CdHgZn2Te4 (space group P-42m) was studied in r2SCAN, where its lowest zone-centre optic mode frequency (negative when imaginary) equals 28.32 cm-1. trigonal C2GeSi5 (space group P3m1) was studied in PBEsol, where its formation energy per atom equals 0.28 eV/atom.